We ran LDA on a neutral H interstitial in MgZn6O7 (R3) (28-atom cell, from the pure elements) (remark: doubtful: it includes the strain energy of another functional's geometry) and found that its formation energy is 0.9 eV.
We ran r2SCAN on Cu_i^× in Zr2TiS6 (P-3m1) (36-atom cell, chemical potentials of the pure elements) (remark: doubtful: it includes the strain energy of another functional's geometry) and found that its formation energy is 0.1 eV.
When Ni_B^× in dinickel boride (Fm-3m) (24-atom simulation cell, B-rich chemical potentials) is calculated with HSE06 (remark: doubtful: it includes the strain energy of another functional's geometry), the formation energy is 3.7 eV.
When v_W^× (site 1 of 3) in Ta2W3S9Se (R3m) (45-atom cell, chemical potentials of the pure elements) is calculated with optB88-vdW (remark: doubtful: it includes the strain energy of another functional's geometry), the formation energy is 4.8 eV.
When v_Te^× in SnGeSeTe (Pm) (32-atom cell, chemical potentials of the pure elements) is calculated with PBEsol, the formation energy is 1.8 eV.
We ran r2SCAN on Va_Ca^× (site 1 of 3) in Ca5VO6 (C2/m) (36-atom cell, chemical potentials of the pure elements) (remark: not the ground state) and found that its formation energy is 3.1 eV.
When C_i^× in CaY3Ag4 (P4/mmm) (32-atom cell, chemical potentials of the pure elements) is calculated with r2SCAN, the formation energy is 0.6 eV.
When v_Nb^× (next to 5 Nb and 3 Ta) in Ta2Nb5 (C2/m) (28-atom simulation cell, Nb-rich chemical potentials) is calculated with r²SCAN+SOC (remark: doubtful: it includes the strain energy of another functional's geometry), the formation energy is 3.0 eV.
When Ca_In^× in double perovskite Ca2OsInO6 (40-atom cell, chemical potentials of the pure elements) is calculated with HSE06 (remark: not the ground state; doubtful: it includes the strain energy of another functional's geometry), the formation energy is -1.9 eV.
We ran SCAN+rVV10 on a neutral C vacancy in CaC6 (P63/mmc) (42-atom cell, Ca-rich) (remark: doubtful: it includes the strain energy of another functional's geometry) and found that its formation energy is 3.8 eV.
We ran LAK on C_i^× in Cr8Ru (I4/mmm) (27-atom simulation cell, Ru-rich chemical potentials) (remark: doubtful: it includes the strain energy of another functional's geometry) and found that its formation energy is 2.3 eV.
We ran r2SCAN on In_i^× in Zr2InS4 (P2/m) (28-atom cell, chemical potentials of the pure elements) and found that its formation energy is 0.2 eV.
When v_Tl^× (site 3 of 3) in Tl3TiOF5 (P1) (30-atom cell, chemical potentials of the pure elements) is calculated with HSE06, the formation energy is 2.5 eV.
We ran PBEsol on Li_Rh^× in Li2CuRhO4 (P2/m) (32-atom cell, chemical potentials of the pure elements) and found that its formation energy is -0.9 eV.
When v_Au^× in MnAuZn2 (I-4m2) (32-atom cell, chemical potentials of the pure elements) is calculated with r2SCAN, the formation energy is 1.4 eV.
When Mo_Ta^× in TaMo2Se2Te4 (P3m1) (36-atom cell, chemical potentials of the pure elements) is calculated with HSE06 (remark: doubtful: it includes the strain energy of another functional's geometry), the formation energy is 0.7 eV.